{"compound": "amorphous Ga-Zn oxide (Ga:Zn = 5:1)", "system": "O atom (bonded to 3 Ga; 2.89 Å from the defect) at interstitial H (charge -1; as a hydroxyl; nearest metals Ga at 2.4 Å, Ga at 2.6 Å, Zn at 2.6 Å, Ga at 2.7 Å and Zn at 2.9 Å)", "method": "DFT-r2SCAN", "remark": "such values missed their lab check; a learned potential made the glass; metals trap two of the electrons; includes a lasting rearrangement of the glass", "quadrupole coupling C_Q of ¹⁷O [MHz]": 5.68, "field-gradient asymmetry η": 0.69}
{"compound": "amorphous In-Zn oxide (In:Zn = 1:2)", "system": "O atom (bonded to 1 In and 3 Zn; 3.25 Å from the defect) at interstitial H (charge -1; as H on metal; nearest metals Zn at 1.6 Å, Zn at 1.7 Å, In at 2.8 Å, Zn at 2.8 Å and Zn at 3.3 Å)", "method": "LAK on r2SCAN geometries", "remark": "such values missed their lab check; a learned potential made the glass; usually not the lowest form at this charge", "quadrupole coupling C_Q of ¹⁷O [MHz]": -1.24}
{"compound": "gallium zinc oxide (amorphous, 2 Ga per 1 Zn)", "system": "O atom (bonded to 2 Ga and 1 Zn; 3.32 Å from the defect) at an O vacancy (charge 0; the missing O was bonded to 2 Ga and 1 Zn; nearest metals Zn at 1.3 Å, Ga at 1.6 Å, Ga at 2.8 Å, Ga at 3.2 Å and Ga at 3.5 Å)", "method": "DFT-r2SCAN", "remark": "such values missed their lab check; a learned potential made the glass; includes a lasting rearrangement of the glass", "quadrupole coupling C_Q of ¹⁷O [MHz]": 3.25, "field-gradient asymmetry η": 0.40}
{"compound": "amorphous 3:2:1 indium-gallium-zinc oxide", "system": "O atom (bonded to 3 Ga; 3.07 Å from the defect) at an O vacancy (charge 0; the missing O was bonded to 2 In and 1 Ga; nearest metals In at 1.7 Å, In at 1.9 Å, Ga at 2.6 Å, Ga at 3.1 Å and Ga at 3.4 Å)", "method": "HSE06 on r2SCAN geometries", "remark": "such values missed their lab check; a learned potential made the glass", "quadrupole coupling C_Q of ¹⁷O [MHz]": 5.29}
{"compound": "amorphous 1:1:4 indium-gallium-zinc oxide", "system": "O atom (bonded to 1 Ga and 2 Zn at 1.85 to 1.99 Å), pristine structure from quench run 6", "method": "DFT-r2SCAN", "remark": "such values missed their lab check; a learned potential made the glass; the sign means little, as η is near 1", "quadrupole coupling C_Q of ¹⁷O [MHz]": 3.44, "field-gradient asymmetry η": 0.95}
{"compound": "indium gallium oxide (amorphous, 1 In per 2 Ga)", "system": "O atom (bonded to 3 Ga at 1.88 to 1.93 Å), pristine structure from quench run 7", "method": "HSE06 on r2SCAN geometries", "remark": "such values missed their lab check; a learned potential made the glass", "quadrupole coupling C_Q of ¹⁷O [MHz]": 6.56}
{"compound": "amorphous 1:1:2 indium-gallium-zinc oxide", "system": "O atom (bonded to 1 In and 3 Zn; 2.98 Å from the defect) at an O vacancy holding two H (charge +2; as one H on metal and a hydroxyl; the missing O was bonded to 1 Ga and 2 Zn; nearest metals Ga at 1.9 Å, Zn at 2.0 Å, Zn at 2.5 Å, Ga at 3.3 Å and Zn at 3.4 Å)", "method": "HSE06 on r2SCAN geometries", "remark": "such values missed their lab check; a learned potential made the glass; the sign means little, as η is near 1", "quadrupole coupling C_Q of ¹⁷O [MHz]": -2.13}
{"compound": "indium zinc oxide (amorphous, 2 In per 1 Zn)", "system": "O atom (bonded to 3 In; 3.66 Å from the defect) at interstitial H (charge +1; as a hydroxyl; nearest metals In at 2.7 Å, In at 2.8 Å, Zn at 2.8 Å, In at 2.9 Å and In at 3.1 Å)", "method": "HSE06 on r2SCAN geometries", "remark": "such values missed their lab check; a learned potential made the glass", "quadrupole coupling C_Q of ¹⁷O [MHz]": 4.31}
{"compound": "a-Ga₂O₃", "system": "O atom (bonded to 3 Ga; 1.44 Å from the defect) at an O vacancy (charge 0; the missing O was bonded to 4 Ga; nearest metals Ga at 2.0 Å, Ga at 2.1 Å, Ga at 2.3 Å, Ga at 2.3 Å and Ga at 3.1 Å)", "method": "LAK on r2SCAN geometries", "remark": "such values missed their lab check; a learned potential made the glass", "quadrupole coupling C_Q of ¹⁷O [MHz]": 4.93}
{"compound": "indium gallium oxide (amorphous, 1 In per 5 Ga)", "system": "O atom (bonded to 2 In and 2 Ga; 3.71 Å from the defect) at interstitial H (charge -1; as H on metal; nearest metals Ga at 1.5 Å, In at 2.2 Å, Ga at 2.7 Å, Ga at 3.1 Å and Ga at 3.2 Å)", "method": "DFT-r2SCAN", "remark": "such values missed their lab check; a learned potential made the glass; usually not the lowest form at this charge", "quadrupole coupling C_Q of ¹⁷O [MHz]": -1.75, "field-gradient asymmetry η": 0.61}
{"compound": "a-InGaZnO₄ cooled at a rate of 3 × 10¹² K/s", "system": "O atom (bonded to 1 In, 1 Ga and 2 Zn at 1.85 to 2.25 Å), pristine structure from quench run 6", "method": "DFT-r2SCAN", "remark": "such values missed their lab check; a learned potential made the glass", "quadrupole coupling C_Q of ¹⁷O [MHz]": 2.57, "field-gradient asymmetry η": 0.40}
{"compound": "amorphous In-Ga oxide (In:Ga = 3:1)", "system": "O atom (bonded to 4 In; 3.00 Å from the defect) at an O vacancy (charge 0; the missing O was bonded to 4 In; nearest metals In at 1.7 Å, In at 2.3 Å, In at 2.6 Å, In at 2.7 Å and Ga at 2.9 Å)", "method": "DFT-r2SCAN", "remark": "such values missed their lab check; a learned potential made the glass; it may ionize in a larger cell", "quadrupole coupling C_Q of ¹⁷O [MHz]": 2.98, "field-gradient asymmetry η": 0.55}
{"compound": "gallium zinc oxide (amorphous, 1 Ga per 2 Zn)", "system": "O atom (bonded to 1 Ga and 3 Zn at 1.84 to 2.14 Å), pristine structure from quench run 7", "method": "DFT-r2SCAN", "remark": "such values missed their lab check; a learned potential made the glass; the sign means little, as η is near 1", "quadrupole coupling C_Q of ¹⁷O [MHz]": 3.82, "field-gradient asymmetry η": 0.92}
{"compound": "gallium zinc oxide (amorphous, 1 Ga per 1 Zn)", "system": "O atom (bonded to 1 Ga and 3 Zn; 3.29 Å from the defect) at interstitial H (charge +1; as a hydroxyl; nearest metals Ga at 2.4 Å, Ga at 2.5 Å, Zn at 2.8 Å, Zn at 2.8 Å and Ga at 3.0 Å)", "method": "HSE06 on r2SCAN geometries", "remark": "such values missed their lab check; a learned potential made the glass", "quadrupole coupling C_Q of ¹⁷O [MHz]": -1.33}
{"compound": "amorphous 2:1:3 indium-gallium-zinc oxide", "system": "O atom (of a hydroxyl; neighbours Zn at 1.99 Å (which has 4 O), Zn at 2.13 Å (4 O), Zn at 2.16 Å (5 O); H at 0.987 Å; 0.99 Å from the defect) at interstitial H (charge +1; as a hydroxyl; nearest metals Zn at 2.3 Å, Zn at 2.5 Å, Zn at 2.5 Å, Zn at 2.6 Å and Ga at 2.8 Å)", "method": "DFT-r2SCAN", "remark": "such values missed their lab check; a learned potential made the glass", "quadrupole coupling C_Q of ¹⁷O [MHz]": -4.57, "field-gradient asymmetry η": 0.58}
{"compound": "indium gallium oxide (amorphous, 2 In per 1 Ga)", "system": "O atom (bonded to 1 In and 2 Ga; 2.22 Å from the defect) at interstitial H (charge -1; as H on metal; nearest metals In at 1.8 Å, In at 2.0 Å, Ga at 2.4 Å, Ga at 3.3 Å and Ga at 3.6 Å)", "method": "HSE06 on r2SCAN geometries", "remark": "such values missed their lab check; a learned potential made the glass; usually not the lowest form at this charge", "quadrupole coupling C_Q of ¹⁷O [MHz]": 4.74}
{"compound": "indium zinc oxide (amorphous, 1 In per 5 Zn)", "system": "O atom (bonded to 4 Zn; to 1 In and 3 Zn without the defect; 2.85 Å from the defect) at interstitial H (charge -1; as a hydroxyl; nearest metals Zn at 2.4 Å, Zn at 2.4 Å, Zn at 2.7 Å, Zn at 2.7 Å and Zn at 3.0 Å)", "method": "DFT-r2SCAN", "remark": "such values missed their lab check; a learned potential made the glass; it may ionize in a larger cell; metals trap two of the electrons, and in HSE06 such forms are almost never as stable as charge +1; includes a lasting rearrangement of the glass", "quadrupole coupling C_Q of ¹⁷O [MHz]": 1.37, "field-gradient asymmetry η": 0.79}
{"compound": "amorphous 1:4:1 indium-gallium-zinc oxide", "system": "O atom (bonded to 1 In and 2 Ga; 3.70 Å from the defect) at interstitial H (charge -1; as a hydroxyl; nearest metals Ga at 2.5 Å, Ga at 2.6 Å, In at 2.8 Å, Ga at 2.8 Å and Ga at 3.6 Å)", "method": "HSE06 on r2SCAN geometries", "remark": "such values missed their lab check; a learned potential made the glass; metals trap two of the electrons, and in HSE06 such forms are almost never as stable as charge +1", "quadrupole coupling C_Q of ¹⁷O [MHz]": 3.60}
{"compound": "amorphous 5:1:6 indium-gallium-zinc oxide", "system": "O atom (bonded to 2 In, 1 Ga and 1 Zn; 3.28 Å from the defect) at interstitial H (charge +1; as a hydroxyl; nearest metals In at 2.5 Å, In at 2.6 Å, In at 2.7 Å, Ga at 2.7 Å and Zn at 3.0 Å)", "method": "HSE06 on r2SCAN geometries", "remark": "such values missed their lab check; a learned potential made the glass", "quadrupole coupling C_Q of ¹⁷O [MHz]": -2.30}
{"compound": "indium zinc oxide (amorphous, 1 In per 3 Zn)", "system": "O atom (bonded to 2 In and 2 Zn; to 3 In and 1 Zn without the defect; 3.40 Å from the defect) at an O vacancy (charge +2; the missing O was bonded to 2 In and 2 Zn; nearest metals Zn at 2.1 Å, Zn at 2.5 Å, In at 2.5 Å, Zn at 2.9 Å and In at 2.9 Å)", "method": "LAK on r2SCAN geometries", "remark": "such values missed their lab check; a learned potential made the glass; includes a lasting rearrangement of the glass", "quadrupole coupling C_Q of ¹⁷O [MHz]": 2.35}
{"compound": "indium gallium oxide (amorphous, 1 In per 1 Ga)", "system": "O atom (bonded to 1 In and 2 Ga; 2.89 Å from the defect) at interstitial H (charge -1; as a hydroxyl; nearest metals In at 2.4 Å, Ga at 2.4 Å, Ga at 2.5 Å, Ga at 2.8 Å and Ga at 3.1 Å)", "method": "HSE06 on r2SCAN geometries", "remark": "such values missed their lab check; a learned potential made the glass; it may ionize in a larger cell; metals trap two of the electrons, and in HSE06 such forms are almost never as stable as charge +1", "quadrupole coupling C_Q of ¹⁷O [MHz]": 4.41}
{"compound": "amorphous 5:1:3 indium-gallium-zinc oxide", "system": "O atom (bonded to 1 In, 1 Ga and 2 Zn; 3.64 Å from the defect) at an O vacancy holding one H (charge +1; as H on metal; the missing O was bonded to 3 In and 1 Zn; nearest metals Zn at 1.9 Å, In at 2.1 Å, In at 2.2 Å, In at 2.8 Å and Zn at 3.0 Å)", "method": "DFT-r2SCAN", "remark": "such values missed their lab check; a learned potential made the glass", "quadrupole coupling C_Q of ¹⁷O [MHz]": 2.24, "field-gradient asymmetry η": 0.51}
{"compound": "amorphous 2:3:1 indium-gallium-zinc oxide", "system": "O atom (bonded to 2 In and 1 Ga; 2.47 Å from the defect) at interstitial H (charge -1; as H on metal; nearest metals Zn at 1.7 Å, Ga at 2.0 Å, In at 2.2 Å, In at 2.3 Å and Zn at 2.9 Å)", "method": "DFT-r2SCAN", "remark": "such values missed their lab check; a learned potential made the glass; usually not the lowest form at this charge", "quadrupole coupling C_Q of ¹⁷O [MHz]": 5.01, "field-gradient asymmetry η": 0.48}
{"compound": "indium zinc oxide (amorphous, 5 In per 1 Zn)", "system": "O atom (bonded to 4 In; 3.94 Å from the defect) at interstitial H (charge -1; as a hydroxyl; nearest metals Zn at 2.4 Å, In at 2.6 Å, In at 2.6 Å, In at 2.7 Å and In at 2.9 Å)", "method": "HSE06 on r2SCAN geometries", "remark": "such values missed their lab check; a learned potential made the glass; metals trap two of the electrons, and in HSE06 such forms are almost never as stable as charge +1; includes a lasting rearrangement of the glass", "quadrupole coupling C_Q of ¹⁷O [MHz]": 2.15}
{"compound": "indium zinc oxide (amorphous, 1 In per 1 Zn)", "system": "O atom (bonded to 2 In and 2 Zn; 3.89 Å from the defect) at interstitial H (charge -1; as a hydroxyl; nearest metals Zn at 2.6 Å, Zn at 2.6 Å, In at 2.7 Å, In at 2.7 Å and Zn at 3.0 Å)", "method": "DFT-r2SCAN", "remark": "such values missed their lab check; a learned potential made the glass; it may ionize in a larger cell; metals trap two of the electrons, and in HSE06 such forms are almost never as stable as charge +1; includes a lasting rearrangement of the glass; the sign means little, as η is near 1", "quadrupole coupling C_Q of ¹⁷O [MHz]": 2.44, "field-gradient asymmetry η": 0.97}
{"compound": "gallium zinc oxide (amorphous, 1 Ga per 5 Zn)", "system": "O atom (bonded to 1 Ga and 3 Zn; 3.87 Å from the defect) at an O vacancy (charge +2; the missing O was bonded to 4 Zn; nearest metals Zn at 1.9 Å, Zn at 2.0 Å, Zn at 2.3 Å, Zn at 2.4 Å and Ga at 2.9 Å)", "method": "DFT-r2SCAN", "remark": "such values missed their lab check; a learned potential made the glass", "quadrupole coupling C_Q of ¹⁷O [MHz]": 3.19, "field-gradient asymmetry η": 0.71}
{"compound": "amorphous 10:1:1 indium-gallium-zinc oxide", "system": "O atom (bonded to 3 In and 1 Zn; 2.85 Å from the defect) at an O vacancy (charge +2; the missing O was bonded to 3 In and 1 Zn; nearest metals In at 2.0 Å, Zn at 2.2 Å, In at 2.2 Å, In at 2.9 Å and Zn at 3.1 Å)", "method": "LAK on r2SCAN geometries", "remark": "such values missed their lab check; a learned potential made the glass; includes a lasting rearrangement of the glass", "quadrupole coupling C_Q of ¹⁷O [MHz]": 2.89}
{"compound": "amorphous 4:1:1 indium-gallium-zinc oxide", "system": "O atom (bonded to 2 In and 2 Ga at 1.83 to 2.45 Å), pristine structure from quench run 6", "method": "HSE06 on r2SCAN geometries", "remark": "such values missed their lab check; a learned potential made the glass", "quadrupole coupling C_Q of ¹⁷O [MHz]": -3.71}
{"compound": "amorphous 1:2:1 indium-gallium-zinc oxide", "system": "O atom (bonded to 1 In and 2 Ga; 3.07 Å from the defect) at interstitial H (charge +1; as a hydroxyl; nearest metals Ga at 2.5 Å, Zn at 2.5 Å, Zn at 2.6 Å, In at 2.8 Å and Ga at 3.0 Å)", "method": "LAK on r2SCAN geometries", "remark": "such values missed their lab check; a learned potential made the glass", "quadrupole coupling C_Q of ¹⁷O [MHz]": 6.54}